Calculated properties

When the clean (10-10) surface of AlN following HF adsorption to a coverage of 4.3 molecules/nm² (simulation cell with a 0.93 nm² cross-section parallel to the surface) is calculated with r2SCAN+rVV10 (remark: from a provisional projection), the ICOHP_avg,before of retained Al–N back bonds for surface Al that ends up bonded to 1 added F is -6.41 eV and the ICOHP_avg,after of retained Al–N back bonds for surface Al coordinated by 1 added F is -5.46 eV.
When initially bare cubic TaN(100), after adsorbing 10.4 Cl per nm² (0.77 nm² cell) is calculated with r2SCAN+rVV10 (remark: a rebuilt layer, which a real surface needn't reach; from a provisional projection; r2SCAN+rVV10's magnetism here may be an artefact; the slab may be too thin; the starting surface has a lower form), the ⟨ICOHP⟩ of intact Ta–N back bonds before modification (lifted surface Ta bearing 4 added Cl) is -3.85 eV and the mean post-modification ICOHP of the unbroken back bonds to nitrogen for a lifted surface tantalum atom bonded to 4 of the added chlorine atoms is -6.61 eV.
We ran r2SCAN+rVV10 on β-Si3N4(0001) carrying NH2 at 6.0 per nm² and NH at 6.0 per nm², with 4.0 NH2 per nm² converted to Cl (simulation cell with a 1.50 nm² cross-section parallel to the surface) (remark: from a provisional projection) and found that its ICOHP_avg,before of retained Si–N back bonds for surface Si that ends up bonded to 1 added Cl is -8.21 eV and its ICOHP_avg,after of retained Si–N back bonds for surface Si coordinated by 1 added Cl is -8.24 eV.